DFT results

FeCr2N3 (space group C2/m) was studied in DFT (r2SCAN), where its density equals 6.18 g/cm³ and its cohesive energy equals 4.89 eV/atom.